Compound & Symmetry & System & Method & Remark & Result \\
\hline
monoclinic SbAl$_{3}$N$_{4}$ & Cm & - & GGA-PBEsol & doubtful & hole mass (harmonic mean over directions) 0.952 m_e \\
FeSbSe & P21/c & +2.4% biaxial strain in the (001) plane, other dimensions held & r²SCAN & doubtful & hole mass (harmonic mean over directions) 1.064 m_e \\
trigonal Ga$_{2}$AlPAs$_{2}$ & P3m1 & at p = 3 GPa & LAK & - & hole mass (harmonic mean over directions) 0.244 m_e \\
KAuSe & Cmcm & - & LDA & doubtful: it relaxed to a cell whose proportions differ from the given one's by over 8% & hole mass (harmonic mean over directions) 0.664 m_e \\
orthorhombic ordered Si$_{1.5}$Ge$_{0.5}$C & Cmc2$_{1}$ & +1% uniaxial deformation along [100], cell otherwise fixed & GGA-PBEsol & - & hole mass (harmonic mean over directions) 0.658 m_e; energy relative to the unstrained cell 1.126 meV/atom; uniaxial stress, positive in tension 3.191 GPa \\
Ga2B2P3Sb & R3m & +4.5% biaxial strain in the (0001) plane, other dimensions held & r²SCAN & - & hole mass (harmonic mean over directions) 0.191 m_e; energy relative to the unstrained cell 49.74 meV/atom; mean in-plane stress, positive in tension 9.164 GPa \\
Na4HgP2 & R-3m & -0.75% uniaxial strain along [0001] & LDA & - & hole mass (harmonic mean over directions) 0.651 m_e \\
monoclinic C$_{10}$H$_{8}$I$_{2}$N$_{2}$Pt & C2/c & at p = 4 GPa & TM & doubtful & hole mass (harmonic mean over directions) 2.258 m_e \\
orthorhombic Lu$_{3}$FeO$_{6}$ (lutetium iron oxide) & Cmc2$_{1}$ & - & LAK & doubtful & hole mass (harmonic mean over directions) 1.721 m_e \\
monoclinic Cu$_{2}$PbGeS$_{2}$Se$_{2}$ & C2 & - & LDA & - & hole mass (harmonic mean over directions) 0.648 m_e \\
C3H3ClN2O3 & P21/m & - & r2SCAN+D3(BJ) & doubtful & hole mass (harmonic mean over directions) 3.503 m_e \\
orthorhombic ordered AlP$_{0.2}$As$_{0.6}$Sb$_{0.2}$ & Imm2 & - & MS-PBEl & doubtful & hole mass (harmonic mean over directions) 0.429 m_e \\